DFT results

formula, symmetry, method, result
Al2BaRh, Pnma, r2SCAN, formation energy -0.6 eV/atom
C12H8MoN2O4Zn, P2_1/m, r2SCAN with spin–orbit coupling, valence-band spin splitting 0.00 meV; VB spin-splitting coefficient α 0.00 eV Å; conduction-band spin splitting Δc 0.00 meV; linear spin-splitting coefficient of the conduction band 0.00 eV Å
CuZn5Zr, P4/mmm, r2SCAN, average net Bader charge per Zr atom 1.37 e; average net Bader charge per Cu atom -0.47 e; average net Bader charge per Zn atom -0.18 e
F8LaPd2, C2/m, r2SCAN, shortest Pd–F bond length 1.94 Å; shortest La–F bond length 2.40 Å